DFT results

According to SevenNet-0 (machine-learned potential), Ni$_5$CuPtMn [Pmmm] has a lowest optical phonon at the zone centre (negative if imaginary) of 76.07 cm⁻¹.
According to SevenNet-0 (machine-learned potential), Ni3Si5As [P3m1] has a lowest optical phonon at the zone centre (negative if imaginary) of 28.28 cm⁻¹.
At the PBE+D3(BJ) level, AlBNP [P-6m2] ((0001)-plane biaxial strain: +1.5%, cell clamped out of plane) shows a lowest optical phonon at the zone centre (negative if imaginary) of 51.16 cm⁻¹.
According to PET-OMat-S (machine-learned potential), Hg$_2$STe [P-4m2] (fixed Cd$_2$STe cell) has a lowest optical phonon at the zone centre (negative if imaginary) of 14.17 cm⁻¹.
At the DFT-PBEsol level, TaP [I4$_1$md] (-4.5% uniaxial deformation along [100]) shows a lowest optical phonon at the zone centre (negative if imaginary) of 142.3 cm⁻¹.
At the DFT-PBE level, CuPt-ordered Ga$_2$PAs [R3m] shows a lowest optical phonon at the zone centre (negative if imaginary) of 69.15 cm⁻¹.
At the DFT (LDA) level, Rb2Te [P63/mmc] (at 3 GPa) shows a lowest optical phonon at the zone centre (negative if imaginary) of 53.14 cm⁻¹.
At the MACE-MPA-0 (machine-learned potential) level, SrCu2Al2O6 [I4/mcm] shows a lowest optical phonon at the zone centre (negative if imaginary) of -41.99 cm⁻¹.
According to GFN1-xTB (tight binding), 2H-Si (+2.4% [0001] uniaxial strain, lateral dimensions fixed) has a lowest optical phonon at the zone centre (negative if imaginary) of 97.17 cm⁻¹.
According to MACE-MPA-0 (machine-learned potential), SnCdMg$_2$O$_4$ [P4mm] has a lowest optical phonon at the zone centre (negative if imaginary) of -125.4 cm⁻¹.
According to DFT (LDA), AlPO$_4$ [I-4] (under biaxial strain of -2.25% in the (001) plane) has a lowest optical phonon at the zone centre (negative if imaginary) of 148.7 cm⁻¹.
According to MACE-MPA-0 (machine-learned potential), GeInSbS$_4$ [I-4m2] has a lowest optical phonon at the zone centre (negative if imaginary) of -181.2 cm⁻¹.